r2SCAN+rVV10 run on KTe6 in C2/c finished: mean K Bader volume = 21.7 Å3, mean Te Bader volume = 36.8 Å3
r2SCAN+rVV10 run on C₁₄H₂₈MnN₂O₁₂S₂ in P1̄ finished: mean N Bader volume = 12.9 Å3, mean H Bader volume = 4.4 Å3, mean Mn Bader volume = 10.2 Å3, mean C Bader volume = 11.0 Å3, mean O Bader volume = 17.6 Å3, mean S Bader volume = 3.6 Å3
r²SCAN run on CeReH₉ in P6₃/mmc finished: mean Ce Bader volume = 20.5 Å3, mean Re Bader volume = 13.4 Å3, mean H Bader volume = 6.6 Å3
r2SCAN+rVV10 run on C₈H₈N₆NiS₂ in P2₁/c finished: mean Ni Bader volume = 9.5 Å3, mean C Bader volume = 10.1 Å3, mean N Bader volume = 14.2 Å3, mean H Bader volume = 5.2 Å3, mean S Bader volume = 27.3 Å3
r²SCAN run on MgZn4Ga in F-43m finished: mean Mg Bader volume = 6.6 Å3, mean Zn Bader volume = 17.3 Å3, mean Ga Bader volume = 20.8 Å3
r2SCAN+rVV10 run on PbAuF₅ in C2/c finished: mean Pb Bader volume = 22.2 Å3, mean Au Bader volume = 16.4 Å3, mean F Bader volume = 15.2 Å3
r2SCAN+rVV10 run on KTlNbCl₆ in P3̄1c finished: mean K Bader volume = 21.9 Å3, mean Tl Bader volume = 33.4 Å3, mean Nb Bader volume = 12.1 Å3, mean Cl Bader volume = 32.8 Å3
r2SCAN+rVV10 run on C₁₈H₁₈N₄O₄ in P1̄ finished: mean C Bader volume = 9.5 Å3, mean H Bader volume = 6.3 Å3, mean O Bader volume = 16.2 Å3, mean N Bader volume = 11.1 Å3
r2SCAN+rVV10 run on C₁₈H₁₄N₂O₄S in P1̄ finished: mean C Bader volume = 9.8 Å3, mean H Bader volume = 5.4 Å3, mean O Bader volume = 17.5 Å3, mean N Bader volume = 15.0 Å3, mean S Bader volume = 26.0 Å3
r2SCAN+rVV10 run on Tl₂PaPuSe₄ in P2/m finished: mean Tl Bader volume = 31.0 Å3, mean Pa Bader volume = 22.1 Å3, mean Pu Bader volume = 22.3 Å3, mean Se Bader volume = 32.5 Å3
r²SCAN run on CrZn2Ga in P4/mmm finished: mean Cr Bader volume = 12.4 Å3, mean Zn Bader volume = 14.3 Å3, mean Ga Bader volume = 16.3 Å3
r²SCAN run on SrMgIn4 in Immm finished: mean Sr Bader volume = 21.3 Å3, mean Mg Bader volume = 9.8 Å3, mean In Bader volume = 33.7 Å3